First-principles data

We ran r2SCAN on HSE06 geometries on substitutional cadmium in Si (charge 0, spin 1, about C3v symmetry, nucleus: Si with 3 Si at 2.31 to 2.34 Å and 1 Cd at 2.57 Å, with the most spin, mean of 3 alike) (remark: the ground state is unsure; the isotropic part lacks core polarization) and found that its isotropic ²⁹Si hyperfine coupling a is -40.2 MHz and its axial ²⁹Si hyperfine coupling b (A∥ = a + 2b) is -15.6 MHz.